Calculated properties

| Formula | Space group | Method | Remark | Maximum on-site magnetic moment [μ_B] | Saturation magnetisation μ_0M_s [T] | Absolute spin polarisation at the Fermi level [%] |
|---|---|---|---|---|---|---|
| L12 TiCo₃ | Pm3̄m | r2SCAN | - | 1.33 | 0.71 | 93 |
| Hf₃TiV₈ | Cm | r2SCAN | the magnetic order is undecided | 1.11 | 0.24 | 11 |